| formula | symmetry | functional | K<sub>0</sub> [GPa] |
|---|---|---|---|
| Sc<sub>12</sub>C<sub>5</sub>S | #12 | r2SCAN | 83 |